Compound	Symmetry	Case	lab value	Theory	Remark	Calculated energy band gap [eV]
PY	Fm-3m, no. 225	(001)-oriented surface, 8.4 Å film	bulk PY (Fm-3m): band gap 1.0 eV	r²SCAN	-	0.00
α-quartz GeO$_{2}$	P3$_{2}$21, no. 154	(0001)-oriented surface, 7.7 Å film	bulk GeO2 (hexagonal, quartz type, P3121): band gap 6.6 eV	HSE	-	4.23
ordered BiSbSe$_{1.5}$Te$_{1.5}$	C2/m, no. 12	(010)-oriented surface, 4.2 Å film	-	GGA-PBEsol	-	1.30
Ge7SnSi2	Imm2	-	-	PW91	-	0.18
ordered AlTe$_{0.25}$Se$_{0.25}$S$_{0.5}$	-	two-dimensional structure	-	HSE	-	2.28
Ni$_{2}$Ta	I4/mmm, no. 139	(110)-oriented surface, 4.5 Å film	-	GGA-PBEsol	-	0.00
Sr2CuO4	I4/mmm	(001) surface, 6.1 Å film	-	r²SCAN	-	0.00
InSe	Pnnm, no. 58	(001)-oriented surface, 4.1 Å film	bulk InSe (phase not stated): band gap 1.32 eV (0 K)	HSE06@PBE	doubtful	1.80